Ti2RuCu (P4mm) | PET-OMat-S (machine-learned potential) | elastic constant C44 78.75 GPa | Poisson's ratio (Hill average) 0.323 | longitudinal speed of sound in a polycrystal 5.611 km/s | transverse speed of sound in a polycrystal 2.869 km/s | elastic Debye temperature 391.4 K
wurtzite GaAs (P63mc), on the lattice of AlAs | GFN1-xTB (tight binding) | elastic constant C44 24.81 GPa | Poisson's ratio (Hill average) 0.349 | longitudinal speed of sound in a polycrystal 5.016 km/s | transverse speed of sound in a polycrystal 2.414 km/s | elastic Debye temperature 289.7 K; vs observed: unstrained GaAs (F-43m): Poisson's ratio = 0.24, longitudinal speed of sound = 5.24 km/s, transverse speed of sound = 3.35 km/s (300 K), Debye temperature = 360 K (effective value at 300 K)
hexagonal TiSiC2 (#186) | PET-OMAD-S (machine-learned potential) | elastic constant C44 49.79 GPa | Poisson's ratio (Hill average) 0.309 | longitudinal speed of sound in a polycrystal 8.925 km/s | transverse speed of sound in a polycrystal 4.692 km/s | elastic Debye temperature 689.4 K
cubic Sc3Tl (#221) | PBE | elastic constant C44 32.25 GPa | Poisson's ratio (Hill average) 0.300 | longitudinal speed of sound in a polycrystal 3.998 km/s | transverse speed of sound in a polycrystal 2.136 km/s | elastic Debye temperature 248.6 K
tetragonal Ni2Cu3Al5 (#123) | SevenNet-l3i5 (machine-learned potential) (remark: doubtful: it relaxed to a cell whose proportions differ from the given one's by over 8%) | elastic constant C44 39.79 GPa
tetragonal AgCuTl2S4 (#82) | PBEsol (remark: doubtful) | elastic constant C44 27.16 GPa | Poisson's ratio (Hill average) 0.367 | longitudinal speed of sound in a polycrystal 3.700 km/s | transverse speed of sound in a polycrystal 1.698 km/s | elastic Debye temperature 199.4 K
alpha-AgGaO2 (#166) | PET-MAD-S 1.6 (machine-learned potential) | elastic constant C44 13.75 GPa | Poisson's ratio (Hill average) 0.359
rhombohedral ZnGeN2 (#160) | PBEsol | elastic constant C44 70.56 GPa | Poisson's ratio (Hill average) 0.290 | longitudinal speed of sound in a polycrystal 6.697 km/s | transverse speed of sound in a polycrystal 3.642 km/s | elastic Debye temperature 535.5 K
tetragonal PbGeSi14 (#111) | GFN1-xTB (tight binding) | elastic constant C44 47.99 GPa
hexagonal ordered GaSe0.75S0.25 (#187) | PET-MAD-S 1.6+D3(BJ) (machine-learned potential) | elastic constant C44 9.95 GPa | Poisson's ratio (Hill average) 0.254
tetragonal Rb2LiBiCl6 (#123) | PET-MAD-S 1.6 (machine-learned potential) | elastic constant C44 8.13 GPa
tetragonal Sr2ZrPbO6 (#123) | MACE-MPA-0 (machine-learned potential) | elastic constant C44 57.62 GPa | Poisson's ratio (Hill average) 0.275 | longitudinal speed of sound in a polycrystal 6.006 km/s | transverse speed of sound in a polycrystal 3.348 km/s | elastic Debye temperature 447.6 K